DFT results

PET-OMat-S (machine-learned potential) gives Bi2Ag2NaRb3 (Pm) an E_f of -0.28 eV/atom.
MS-PBEl gives Ta3B4 (Immm) an E_f of -0.74 eV/atom.
DFT (PBEsol) gives SnZnAu2La (P4/nmm) an E_f of -0.62 eV/atom.
r2SCAN meta-GGA gives Li2ReSe3 (R-3c) a density of electronic states g(E) within roughly 0.4 eV on either side of the Fermi level of 0.508 states/eV per atom.